compound; symmetry; functional; result
Lu7Pd2Te2; No. 44; r²SCAN; "unscreened free-electron (Drude) plasma energy 2.14 eV; minimum unscreened plasma energy over polarizations 0.89 eV; energy of the lowest-lying plasmon 14.75 eV; −Re(ε)/Im(ε) at a wavelength of 633 nm 0.08; solar energy absorption of an opaque layer 50 %; visible light transmittance of a 10 nm film 38 %"
Pt9Cu2Ag; No. 123; r²SCAN; "unscreened free-electron (Drude) plasma energy 5.99 eV; minimum unscreened plasma energy over polarizations 5.87 eV; −Re(ε)/Im(ε) at a wavelength of 633 nm 0.85; solar energy absorption of an opaque layer 22 %; visible light transmittance of a 10 nm film 19 %; spectral width of the hyperbolic regime 0.00 eV"
Sc8Sb3PTe4; No. 166; r²SCAN; "unscreened free-electron (Drude) plasma energy 3.17 eV; minimum unscreened plasma energy over polarizations 2.86 eV; energy of the lowest-lying plasmon 16.33 eV; solar energy absorption of an opaque layer 61 %; visible light transmittance of a 10 nm film 43 %; spectral width of the hyperbolic regime 0.00 eV"
Pt3Au5; No. 10; r²SCAN; "unscreened free-electron (Drude) plasma energy 6.84 eV; minimum unscreened plasma energy over polarizations 6.43 eV; −Re(ε)/Im(ε) at a wavelength of 633 nm 0.77; solar energy absorption of an opaque layer 28 %; visible light transmittance of a 10 nm film 28 %; spectral width of the hyperbolic regime 0.00 eV"
SrNiZn3; No. 221; r²SCAN; "unscreened free-electron (Drude) plasma energy 4.05 eV; energy of the lowest-lying plasmon 12.33 eV; solar energy absorption of an opaque layer 50 %; visible light transmittance of a 10 nm film 26 %; average imaginary part of the interband relative permittivity (800–2500 nm) 9.6"
NiAsSe; No. 29; r²SCAN; "unscreened free-electron (Drude) plasma energy 3.83 eV; minimum unscreened plasma energy over polarizations 3.66 eV; energy of the lowest-lying plasmon 20.90 eV; solar energy absorption of an opaque layer 47 %; visible light transmittance of a 10 nm film 22 %; spectral width of the hyperbolic regime 0.00 eV"
LaNiGa2; No. 65; r²SCAN; "unscreened free-electron (Drude) plasma energy 4.00 eV; minimum unscreened plasma energy over polarizations 2.02 eV; energy of the lowest-lying plasmon 13.35 eV; −Re(ε)/Im(ε) at a wavelength of 633 nm 0.07; solar energy absorption of an opaque layer 45 %; visible light transmittance of a 10 nm film 32 %"
CaMg; No. 221; r²SCAN; "unscreened free-electron (Drude) plasma energy 5.99 eV; energy of the lowest-lying plasmon 9.74 eV; −Re(ε)/Im(ε) at a wavelength of 633 nm 0.69; solar energy absorption of an opaque layer 30 %; visible light transmittance of a 10 nm film 42 %; average imaginary part of the interband relative permittivity (800–2500 nm) 7.1"